crystal & space group & case & theory & remark & result \\
\hline
Ta2Ti3C5 & No. 166 & neutral v_C (next to 3 Ta and 3 Ti), 40-atom cell & r2SCAN meta-GGA & - & D(E) averaged from about 0.4 eV below to about 0.4 eV above EF 0.252 states/eV per atom \\
Ni5Sb2 & No. 2 & - & DFT-LDA & - & D(E) averaged from about 0.4 eV below to about 0.4 eV above EF 0.773 states/eV per atom \\
Pd2Si & No. 157 & Na_Si (site 2 of 2), 1 in 9 & HSE06 hybrid DFT & - & D(E) averaged from about 0.4 eV below to about 0.4 eV above EF 0.231 states/eV per atom \\
InNiSb & No. 216 & neutral v_Sb, 24-atom cell & HSE06 hybrid DFT & - & D(E) averaged from about 0.4 eV below to about 0.4 eV above EF 0.328 states/eV per atom \\
La2Pd3NiGa2 & No. 156 & Sr_La (14-fold site), 1 in 8 & vdW-DF2 & - & D(E) averaged from about 0.4 eV below to about 0.4 eV above EF 0.593 states/eV per atom \\
Sr7Bi3O2 & No. 139 & neutral Bi_Sr (site 3 of 3), 24-atom cell & MGGAC & - & D(E) averaged from about 0.4 eV below to about 0.4 eV above EF 0.156 states/eV per atom \\
CrSi & No. 129 & neutral C_i, 32-atom cell & vdW-DF3-opt1 & - & D(E) averaged from about 0.4 eV below to about 0.4 eV above EF 0.458 states/eV per atom \\
Ba2TiMoO6 & No. 139 & S_O, 1 in 18 & HSE06 hybrid DFT & doubtful: the cells may differ in a second way, such as a distortion that only some of them made, so their differences needn't come from the stated change & D(E) averaged from about 0.4 eV below to about 0.4 eV above EF 0.178 states/eV per atom \\
Zr8C3N2 & C2/m & neutral C vacancy (site 1 of 2), 26-atom cell & HSE06 hybrid DFT & - & D(E) averaged from about 0.4 eV below to about 0.4 eV above EF 0.423 states/eV per atom \\
Co6BGe2 & No. 189 & - & DFT (PBEsol) & - & D(E) averaged from about 0.4 eV below to about 0.4 eV above EF 1.153 states/eV per atom; spin polarisation of the electronic states near the Fermi level -49.71 %; largest local spin magnetic moment μ_spin 1.016 μB \\
MoAl5 & No. 182 & - & GAM & - & D(E) averaged from about 0.4 eV below to about 0.4 eV above EF 0.200 states/eV per atom \\
Ru5Rh7 & No. 10 & - & HSE06 hybrid DFT & - & D(E) averaged from about 0.4 eV below to about 0.4 eV above EF 0.764 states/eV per atom \\
In2AlF6 & No. 12 & - & MS1 & - & D(E) averaged from about 0.4 eV below to about 0.4 eV above EF 0.056 states/eV per atom \\
cubic TiC & - & Nb_Ti, 1 in 27 & vdW-DF & - & D(E) averaged from about 0.4 eV below to about 0.4 eV above EF 0.166 states/eV per atom \\
Ba3TaTi2O9 & P-3m1 & - & PBEsol+U & - & D(E) averaged from about 0.4 eV below to about 0.4 eV above EF 0.215 states/eV per atom \\
LaNi4Zn2 & No. 139 & neutral v_La, 28-atom cell & HSE06 hybrid DFT & - & D(E) averaged from about 0.4 eV below to about 0.4 eV above EF 0.440 states/eV per atom \\
ScPdNiGa & F-43m & Ta substituting for Sc, 1 in 8 & r2SCAN+SOC & - & D(E) averaged from about 0.4 eV below to about 0.4 eV above EF 0.566 states/eV per atom \\
Ti3Rh2Au & P4/mmm & - & HSE06 hybrid DFT & - & D(E) averaged from about 0.4 eV below to about 0.4 eV above EF 0.462 states/eV per atom; spin polarisation of the electronic states near the Fermi level 5.78 %; largest local spin magnetic moment μ_spin 1.031 μB \\
SrAlSi2 & No. 164 & - & DFT (PBEsol) & - & D(E) averaged from about 0.4 eV below to about 0.4 eV above EF 0.221 states/eV per atom \\
YbRu2Ge2 & No. 139 & neutral v_Yb, 25-atom cell & AM05 & - & D(E) averaged from about 0.4 eV below to about 0.4 eV above EF 0.597 states/eV per atom \\
rhombohedral LaFeO3 & R-3c & Ca substituting for La, 25% Ca & r2SCAN meta-GGA & - & D(E) averaged from about 0.4 eV below to about 0.4 eV above EF 0.236 states/eV per atom; spin polarisation of the electronic states near the Fermi level -6.42 %; net spin magnetisation per cell 18.33 μB; largest local spin magnetic moment μ_spin 3.804 μB \\
NiCuS4 & No. 15 & - & rVV10 & - & D(E) averaged from about 0.4 eV below to about 0.4 eV above EF 0.546 states/eV per atom; GH 21.80 GPa; Young's modulus E in the Hill approximation 55.06 GPa; isotropic Poisson ratio (VRH) 0.263 \\
Ti6V2CN3 & No. 8 & P_N (site 2 of 3), 11.1% P & HSE06 hybrid DFT & - & D(E) averaged from about 0.4 eV below to about 0.4 eV above EF 0.429 states/eV per atom \\
Ti4Co3 & R-3 & - & DFT (PBEsol) & - & D(E) averaged from about 0.4 eV below to about 0.4 eV above EF 1.168 states/eV per atom; spin polarisation of the electronic states near the Fermi level 7.14 %; largest local spin magnetic moment μ_spin 0.474 μB \\
RhAuCu4 & F-43m & neutral Cu-on-Rh antisite, 24-atom cell & r2SCAN meta-GGA & - & D(E) averaged from about 0.4 eV below to about 0.4 eV above EF 0.431 states/eV per atom \\
Sc2HfS4 & No. 65 & neutral v_Sc, 28-atom cell & v2-sregTM & - & D(E) averaged from about 0.4 eV below to about 0.4 eV above EF 0.349 states/eV per atom \\
Y2PdCu3Ga4 & No. 115 & neutral v_Y, 30-atom cell & HSE06 hybrid DFT & - & D(E) averaged from about 0.4 eV below to about 0.4 eV above EF 0.392 states/eV per atom \\
Cr2AlC MAX phase & No. 194 & Si_Cr, 1 in 16 & TM & doubtful & D(E) averaged from about 0.4 eV below to about 0.4 eV above EF 0.619 states/eV per atom; spin polarisation of the electronic states near the Fermi level 14.78 %; net spin magnetisation per cell 8.388 μB; largest local spin magnetic moment μ_spin 1.565 μB \\
Sn4S4Te3Se & No. 6 & - & HSE06+D3(BJ) & - & D(E) averaged from about 0.4 eV below to about 0.4 eV above EF 0.078 states/eV per atom \\
Hf2Nb2TiC5 & No. 160 & neutral v_Hf (site 2 of 2), 40-atom cell & HSE06 hybrid DFT & - & D(E) averaged from about 0.4 eV below to about 0.4 eV above EF 0.179 states/eV per atom \\
MnRh2TeO8 & No. 10 & neutral He_i, 24-atom cell & DFT (PBEsol) & - & D(E) averaged from about 0.4 eV below to about 0.4 eV above EF 0.386 states/eV per atom; spin polarisation of the electronic states near the Fermi level 8.47 %; net spin magnetisation per cell 4.408 μB; largest local spin magnetic moment μ_spin 2.128 μB \\
WFe4Zn & No. 216 & - & r2SCAN+rVV10 & - & D(E) averaged from about 0.4 eV below to about 0.4 eV above EF 0.594 states/eV per atom; spin polarisation of the electronic states near the Fermi level 18.35 %; largest local spin magnetic moment μ_spin 2.283 μB \\